DFT-r2SCAN gives the (111) surface of Ag2Ir2O7 in Fd-3m a γ_surf of 1.25 J/m².
DFT-r2SCAN gives Cd4Ni3O10 in P21/c a magnetic moment of 0.00 μB per atom.
DFT-r2SCAN gives the silver mercury ruthenium oxide Ag₃HgRu₄O₁₂ in P1 an average volume per atom of 13.1 Å3/atom.
r2SCAN+rVV10 gives the magnesium beryllium nitride MgBe₂N₂ in P3̄m1 an enthalpy of formation of -1.26 eV per atom.